Ir2CoAl [P3m1], (11-20) surface, 8.1 Å film
functional: DFT-LDA
magnetic moment: 0.25 μB/atom

Zr2TaNbTe8 [P-3m1], neutral antisite niobium on the zirconium sublattice, supercell of 36 atoms
functional: HSE06+D3(BJ)
density of states within about 0.4 eV of the Fermi level: 0.430 states/eV per atom

Ta3VPt4 [Fmm2]
functional: SevenNet-0 (machine-learned potential)
transverse speed of sound in a polycrystal: 1.535 km/s
elastic Debye temperature: 205.0 K

WCo2Ni [I4/mmm]
functional: HSE06 hybrid DFT
elastic Debye temperature: 486.7 K